First-principles data

Calculations on F on N's site next to P on N's site in wurtzite GaN (space group P63mc) (charge +1, spin 1/2, about C1 symmetry, nucleus: Ga with 4 N at 1.93 to 1.95 Å, 5.17 Å from the atom with the most spin) with PBEsol on HSE06 geometries (remark: this charge is never the stable one) yield an atomic spin population (Voronoi partitioning) of 0.008 electrons.